First-principles data

RhNiCu [P4mm] was studied in SevenNet-0 (machine-learned potential), where its bulk elastic modulus equals 177 GPa.
O2 Rb1 Tl1 [No. 160] was studied in DFT-PBEsol (remark: doubtful), where its average high-frequency dielectric constant equals 5.094, its average κL at 300 K equals 4.247 W m⁻¹ K⁻¹, its basal-plane (⊥ c) lattice thermal conductivity at T = 300 K equals 5.008 W m⁻¹ K⁻¹, its c-axis lattice thermal conductivity at 300 K equals 2.725 W m⁻¹ K⁻¹, its average lattice thermal conductivity of the isotopically pure crystal at 300 K equals 4.264 W m⁻¹ K⁻¹ and its long-wavelength index of refraction (isotropic average) equals 2.257.
Within OFR2, Ag1 Mg1 Sn2 Sr1 [No. 119] (under uniaxial strain of -1.5% in the [001] direction) is found to have a V/N of 25.6 Å^3/atom.
Si5 Sn1 [No. 156] (under biaxial strain of +3% in the (0001) plane) was studied in PBEsol on HSE06 bands + SOC, where its 300 K electron mobility averaged over x, y and z equals 1209 cm²/(V s), its mean electron mobility in the plane of strain at 300 K equals 1794 cm²/(V s), its electron drift mobility at 300 K, perpendicular to the strain plane equals 37.64 cm²/(V s), its hole mobility μh at 300 K (averaged over directions) equals 1992 cm²/(V s), its average hole mobility in the strained plane at 300 K equals 2741 cm²/(V s) and its μh,⊥ (⊥ to strained plane, T = 300 K) equals 492.7 cm²/(V s).
Ta4Au [I4/m] (+2% biaxial strain in the (110) plane, other dimensions held) was studied in PET-OMAD-S (machine-learned potential), where its lowest Γ-point phonon frequency excluding acoustic modes (imaginary reported as negative) equals 86.90 1/cm.
Ga2 Rh2 Sn1 [No. 164] was studied in DFT-HSE06, where its electronic DOS in a window of about ±0.2 eV centered on the Fermi energy equals 0.357 states/eV per atom, its arithmetic mean of the Voigt and Reuss shear moduli equals 47.53 GPa, its Young's modulus (Voigt–Reuss–Hill average) equals 129.1 GPa, its single-crystal elastic constant C11 equals 227.9 GPa, its single-crystal elastic constant C12 equals 105.0 GPa and its single-crystal elastic constant C13 equals 109.7 GPa.
Within DFT-HSE06, chalcopyrite zinc tin nitride [No. 122] (under biaxial strain of +0.5% in the (001) plane) is found to have a computed band gap of 1.22 eV.
ordered Ga0.6In0.4As0.8Sb0.2 [No. 8] was studied in AK13, where its average electron effective mass equals 0.05 m_e.
Within DFT-r2SCAN, ordered In0.5Ga0.5P0.5Sb0.5 [No. 17] (remark: doubtful: the gap is so narrow that the bands may be crossed or inverted) is found to have a computed band gap of 0.13 eV.
Within DFT-HSE06, Au1 Sc5 [No. 12] is found to have a formation energy from the elements of -0.26 eV atom⁻¹.
Ag2 La1 Zn1 [No. 166] was studied in DFT-PBEsol, where its single-crystal elastic constant C13 equals 50.33 GPa, its single-crystal elastic constant C33 equals 82.04 GPa, its single-crystal elastic constant C44 equals 25.34 GPa, its direction-averaged Drude plasma frequency equals 5.058 eV, its ωp (basal plane) equals 5.793 eV and its free-carrier plasma energy in the c direction equals 3.105 eV.
Within DFT-PBEsol, Ag2 Ba1 Se4 Si1 [No. 121] ((001)-plane biaxial strain: +1.5%, cell clamped out of plane) is found to have an energy relative to the unstrained structure of 4.748 meV/atom and a mean in-plane stress (negative in compression) of 1.926 GPa.